Within GGA-PBEsol, orthorhombic Ca$_{2}$Au$_{3}$Al$_{4}$Si$_{2}$ (110) (space group Cmmm) (12.2 Å film) is found to have a surface energy γ of 1.15 J/m2.
The (101) surface of MnRu5Ga4 (space group P4/mmm) (11.7 Å film) was studied in GGA-PBEsol, where its surface energy γ equals 2.70 J/m2.
A Co substitutional on Cu in tetragonal Cu$_{2}$ZnSnSe$_{4}$ (space group I$\bar{4}$2m) (1 in 8) was studied in GGA-PBEsol (remark: doubtful: the moment doesn't fit the electron count, so bands are partly filled on this k-mesh), where its net spin magnetic moment per cell equals 2.37 μ_B and its maximum spin magnetic moment on a single atom equals 1.804 μ_B.
The neutral Ra vacancy in cubic Ra$_{2}$ScWO$_{6}$ (space group Fm$\bar{3}$m) (40-atom cell, from the pure elements) was studied in optPBE-vdW (remark: doubtful: it includes the strain energy of another functional's geometry), where its formation energy E$_{f}$ equals 2.91 eV.
orthorhombic RuSn$_{3}$Pb$_{5}$ (space group Amm2) was studied in rev-vdW-DF2, where its electronic density of states near the Fermi level (within about 0.4 eV) equals 0.628 states/eV per atom.
Within r2SCAN meta-GGA, tetragonal Nb$_{2}$Rh$_{2}$InSb (110) (space group I$\bar{4}$2d) (6.5 Å film) is found to have a workfunction of 4.20 eV.
Within HISS, monoclinic Zr$_{8}$C$_{3}$N$_{2}$ (110) (space group C2/m) (16.7 Å film) (remark: doubtful: it includes the strain energy of another functional's geometry) is found to have a surface energy γ of 2.29 J/m2.
Mg9La16Y2 (space group C2/m) (close pair) was studied in HSE06 hybrid DFT, where its electronic density of states near the Fermi level (within about 0.4 eV) equals 0.961 states/eV per atom.
monoclinic KAlS$_{2}$ (space group C2) was studied in B1WC, where its calculated width of the largest electronic gap close to E$_{F}$ equals 4.537 eV and its calculated E$_{gap}$ (HOMO-LUMO) equals 4.537 eV.
Within r2SCAN meta-GGA, tetragonal YAu$_{2}$Ga$_{2}$ (100) (space group I4/mmm) (6.0 Å film) is found to have an electronic density of states near the Fermi level (within about 0.2 eV) of 0.623 states/eV per atom.
Within HSE06 hybrid DFT, tetragonal Hf$_{3}$RuPd$_{2}$ (110) (space group P4/mmm) (4.5 Å film) (remark: doubtful: it includes the strain energy of another functional's geometry) is found to have a surface energy γ of 1.63 J/m2.
A Na substitutional on Li in rhombohedral CsLi$_{2}$BiBr$_{6}$ (space group R$\bar{3}$) (1 in 6) was studied in SOGGA (remark: doubtful: it includes the strain energy of another functional's geometry), where its substitution energy equals 0.06 eV.